## O₄SiTi (F4̄3m, #216)
DFT (PBEsol) results
computed band gap: 4.01 eV

## SnSiO4 (Cc), -0.5% uniaxial strain along [100]
PBE+D3(BJ) results
computed band gap: 2.80 eV

## Al₃Ga₂P₅ (I4̄m2, #119)
RPBE results
computed band gap: 1.70 eV

## AgCoCu₂ (Pmm2, #25), uniaxial strain ε = +0.8% along [001]
AM05 results
computed band gap: 0.00 eV

## HfO₈Ti₃ (C2/m, #12), ε = +1.5% along [001], all other strain components zero
WC results
computed band gap: 1.85 eV

## Br₆K₂Se (Fm3̄m, #225), uniaxial strain ε = -1% along [111]
HSE06@PBE results
computed band gap: 2.40 eV

## HfO₄Ti (I4̄m2, #119), uniaxial strain ε = +2% along [001]
GW (G0W0@PBE) results
computed band gap: 4.10 eV
expt.: HfO4Ti (orthorhombic, Pbcn): optical gap 3.42 eV (film, annealed, indirect allowed transition, XPS Hf:Ti 0.38:0.62, optical absorption)

## In₃Ru (P4₂/mnm, #136)
revPBE results
computed band gap: 0.27 eV

## GeRu₄Si₃ (R3, #146)
DFT (PBEsol) results
computed band gap: 0.18 eV

## GeSb2Te4, sheet, +2% uniaxial strain along a shortest lattice vector
DFT (PBE) results
computed band gap: 0.67 eV

## Nb4Al3C6 (P63/mmc), on the lattice of Zr4Al3C6
DFT (PBEsol) results
computed band gap: 0.00 eV

## orthorhombic BaO₃Ti, under biaxial strain of +1% in the (001) plane, other dimensions fixed
DFT (PBE) results
computed band gap: 2.37 eV
expt.: unstrained BaO3Ti (perovskite, P4mm): band gap 3.3 eV (approximate)

## K₂O₃Pb (Cmcm, #63)
DFT (PBEsol) results
computed band gap: 1.21 eV

## GeO₄Sn (Cmmm, #65), under biaxial strain of -1% in the (001) plane
HSE06@PBE results
computed band gap: 2.46 eV

## HgSn2ZnO4 (P4mm)
DFT-LDA results
computed band gap: 0.00 eV

## HfSe₂, two-dimensional crystal
r2SCAN+rVV10 results
computed band gap: 1.03 eV